silicon (Si), zinc–antimony defect pair (Zn_Si–Sb_Si), charge -1, atom: Sb with 3 Si at 2.54 to 2.55 Å and 1 Zn at 2.57 Å, part of the defect | HSE06 ΔSCF on r2SCAN geometries (remark: such values missed their lab check, which had only other elements; one k-point can split like atoms by about 0.3 eV) | core-level Sb 3d binding-energy shift (relative to Sb on Si's site at charge +1): -1.18 eV
beta-silicon nitride, antimony dopant on a nitrogen site, charge +2, on the N site with 3 Si at 1.73 Å, atom: Sb with 5 N at 2.33 to 3.00 Å and 3 Si at 2.36 Å, part of the defect | PBEsol ΔSCF on r2SCAN geometries (remark: such values missed their lab check, which had only other elements) | core-level Sb 3d binding-energy shift (relative to Sb on Si's site at charge +1): -1.80 eV
alpha-alumina, antimony dopant on an aluminum site, charge -2, atom: Sb with 3 O at 2.10 Å, part of the defect | r2SCAN ΔSCF (remark: such values missed their lab check, which had only other elements) | core-level Sb 3d binding-energy shift (relative to Sb on Al's site at charge +2): -5.98 eV | initial-state part of the Sb 3d shift (relative to Sb on Al's site at charge +2): -5.79 eV | final-state (screening) part of the Sb 3d shift (relative to Sb on Al's site at charge +2): -0.19 eV